Simulation summary

When a (0001)-oriented surface of indium oxide In2O3 (P3_121) (7.4 Å film) is calculated with GGA-PBEsol, the mean distance to the nearest neighbour is 2.064 Å, the distance between the film's outermost nuclei is 6.972 Å and the shortest distance between two atoms is 1.978 Å.
We ran GGA-PBEsol on the (010) surface of InAl3AsBi3 (Cm) (11.1 Å film) and found that its mean distance to the nearest neighbour is 2.625 Å, its distance between the film's outermost nuclei is 9.926 Å and its shortest distance between two atoms is 2.439 Å.
When an ultrathin sheet of SSeZr (P3m1) (3 layers) is calculated with PBE+D3(BJ), the mean distance to the nearest neighbour is 2.597 Å, the height between the outermost atoms is 14.85 Å and the mean spacing of the layers is 5.897 Å.
When a (001)-oriented surface of tantalum niobium carbide TaNb2C3 (Immm) (14.3 Å film) is calculated with GGA-PBE, the mean distance to the nearest neighbour is 2.187 Å, the distance between the film's outermost nuclei is 12.65 Å and the shortest distance between two atoms is 2.090 Å.